We ran GW (G₀W₀@PBE) on tetragonal O2SSc2 (I4/mmm) and found that its calculated direct band gap is 3.836 eV.